Simulation summary

With PET-OMat-S (machine-learned potential), we obtain for Ge3SSe2 in Immm a wavenumber of the lowest-lying optical phonon at the Brillouin zone centre (negative if imaginary) of -126.4 1/cm.
Calculations on ZrGeSi2O8 in C2 with rigid-ion Morse (force field) yield a wavenumber of the lowest-lying optical phonon at the Brillouin zone centre (negative if imaginary) of 74.51 1/cm.